First-principles data

Task: estimate the r2SCAN+rVV10 result for Al_Sc (site 1 of 2) in Sc6 Se5 Sn1 (space group C2/m, #12) (1 in 24).
Answer: density of states within about 0.4 eV of the Fermi energy 0.499 states/eV per atom

Task: estimate the optB86b-vdW result for Fe_Pd (q = 0) (site 4 of 5) in Fe1 Nb1 Pd14 (space group P4/mmm, #123) (32-atom cell).
Answer: density of states within about 0.4 eV of the Fermi energy 1.013 states/eV per atom, spin polarisation near the Fermi level -14.50 %, total magnetization of the cell 11.78 μ_B and largest local spin magnetic moment μ_spin 3.179 μ_B

Q: What does DFT-r2SCAN give for V_Nb (q = 0) in Co7 Nb1 (space group Fm-3m, #225) (32-atom cell)?
A: The density of states within about 0.4 eV of the Fermi energy is 0.791 states/eV per atom, the spin polarisation near the Fermi level is -60.16 %, the total magnetization of the cell is 43 μ_B and the largest local spin magnetic moment μ_spin is 2.063 μ_B.

Task: estimate the DFT-PBEsol result for Au_Cu (site 1 of 2) in Co1 Cu3 Sc4 (space group P4/mmm, #123) (1 in 12).
Answer: density of states within about 0.4 eV of the Fermi energy 0.779 states/eV per atom, spin polarisation near the Fermi level -0.86 % and largest local spin magnetic moment μ_spin 0.535 μ_B

Q: What does BEEF-vdW give for Ba2 Ge4 In1 Pb1 Pt2 (space group P4mm, #99)?
A: The density of states within about 0.4 eV of the Fermi energy is 0.376 states/eV per atom.

Task: estimate the rVV10 result for inverse Heusler Fe2CoGe.
Answer: density of states within about 0.4 eV of the Fermi energy 0.623 states/eV per atom, spin polarisation near the Fermi level 1.14 % and largest local spin magnetic moment μ_spin 2.593 μ_B

Task: estimate the DFT (LDA) result for Pt_Rh in B2 rhodium aluminide (1 in 16).
Answer: density of states within about 0.4 eV of the Fermi energy 0.396 states/eV per atom

Q: What does DFT-r2SCAN give for Ta_Nb (next to 3 Hf, 3 Mo and 6 Nb) in C4 Hf3 Mo3 Nb2 (space group P3m1, #156) (16.7% Ta)?
A: The density of states within about 0.4 eV of the Fermi energy is 0.674 states/eV per atom.

Task: estimate the DFT (LDA) result for CoSn2 (space group I4/mcm).
Answer: density of states within about 0.4 eV of the Fermi energy 0.609 states/eV per atom

Q: What does DFT (LDA) give for a neutral Pt vacancy (site 3 of 4) in Sc2TiPt9 (space group P4/mmm) (24-atom cell)?
A: The density of states within about 0.4 eV of the Fermi energy is 0.536 states/eV per atom.

Q: What does GAM give for CrMnRh6 (space group P4/mmm)?
A: The density of states within about 0.4 eV of the Fermi energy is 1.138 states/eV per atom, the spin polarisation near the Fermi level is 27.79 % and the largest local spin magnetic moment μ_spin is 3.557 μ_B.

Q: What does DFT-r2SCAN give for V_Ti (q = 0) (site 2 of 3) in ordered Hf0.5Ti2.5N2 (space group P-1, #2) (30-atom cell)?
A: The density of states within about 0.4 eV of the Fermi energy is 0.525 states/eV per atom.

Task: estimate the r2SCAN+rVV10 result for O_N (site 3 of 4) in C2 N4 Ta3 W3 (space group P3m1, #156) (1 in 16).
Answer: density of states within about 0.4 eV of the Fermi energy 0.227 states/eV per atom

Task: estimate the WC result for TiHf4NbC6 (space group P3m1).
Answer: density of states within about 0.4 eV of the Fermi energy 0.210 states/eV per atom

Task: estimate the MS0 result for In_Pd (site 2 of 3) in Al3 La2 Pd4 Si1 (space group P-4m2, #115) (1 in 16).
Answer: density of states within about 0.4 eV of the Fermi energy 0.587 states/eV per atom

Task: estimate the r2SCAN+rVV10 result for a neutral Ni-on-Se antisite (next to 2 Ni and 2 Pd) in Pd2NiSe4 (space group Imma) (28-atom cell).
Answer: density of states within about 0.4 eV of the Fermi energy 0.507 states/eV per atom